- Fe9O10 (P-1), double counting: fixed, bands: pbesol, kelvin: 600, wavelength: 633: PBEsol+DMFT at 600 K with no U on the anions and a fixed double counting, paramagnetic, from the conductivity under 0.5 eV (remark: as a metal, which may be false) plasma energy of the conductivity under 0.5 eV by DMFT 1.83 eV
- L12 FeNi3 (Pm-3m), double counting: fixed, bands: pbesol, kelvin: 600, wavelength: 5000: PBEsol+DMFT at 600 K with a fixed double counting, paramagnetic, from the conductivity under 0.5 eV plasma energy of the conductivity under 0.5 eV by DMFT 5.09 eV
- ZnTi5N6 (C2/m): r2SCAN+DMFT at 600 K with no U on the anions, paramagnetic, from the conductivity under 0.5 eV plasma energy of the conductivity under 0.5 eV by DMFT 4.81 eV
- Ti4N5 (I4/m), double counting: following, bands: r2scan, kelvin: 600, wavelength: 5000: r2SCAN+DMFT at 600 K with a U on the anions, paramagnetic, from the conductivity under 0.5 eV plasma energy of the conductivity under 0.5 eV by DMFT 3.46 eV
- Zr3Co2In3 (P-62m): r2SCAN+DMFT at 600 K with a fixed double counting, paramagnetic, from the conductivity under 0.5 eV plasma energy of the conductivity under 0.5 eV by DMFT 3.76 eV
- Ti4ON3 (Pm-3m): r2SCAN+DMFT at 600 K with no U on the anions, paramagnetic, from the conductivity under 0.5 eV plasma energy of the conductivity under 0.5 eV by DMFT 7.19 eV
- Zr2Co2In (P4/mbm): r2SCAN+DMFT at 600 K with a fixed double counting, paramagnetic, from the conductivity under 0.5 eV plasma energy of the conductivity under 0.5 eV by DMFT 4.47 eV
- TbFe2Al (P-3m1): r2SCAN+DMFT at 600 K with a fixed double counting, paramagnetic, from the conductivity under 0.5 eV plasma energy of the conductivity under 0.5 eV by DMFT 3.84 eV